Simulation summary

At the r2SCAN on r2SCAN+rVV10 geometries level, a Cl atom (bonded to Hf of the surface) of reacted Cl2 (split into Cl (on Hf) and Cl (on O)) on clean monoclinic HfO₂(001) surface (surface concentration Γ = 0.95 nm⁻²) (remark: the surface is metastable, as it has a lower form; other products may be lower) shows a Bader charge of Cl (ground state) of -0.67 e, a Bader charge of Cl (with the core hole, counting its charge) of 0.07 e and an adsorbate's gain of Bader electrons with the core hole (which overstates the charge transfer) of 0.26. According to r2SCAN on r2SCAN+rVV10 geometries, a Cl atom (in Cl3Si; bonded to Si; one of 6 alike) of the adsorbed product of the step Si2Cl6 → SiCl3* + SiCl3* (SiCl3 = trichlorosilyl) on pristine GaAs (110) facet (surface concentration Γ = 0.74 nm⁻²) (remark: the product may have lower forms) has a Bader charge of Cl (ground state) of -0.74 e, a Bader charge of Cl (with the core hole, counting its charge) of -0.04 e, an adsorbate's gain of Bader electrons with the core hole (which overstates the charge transfer) of 0.26 and a range of the initial-state Cl 2p3/2 shifts over the like atoms (highest less lowest) of 0.99 eV.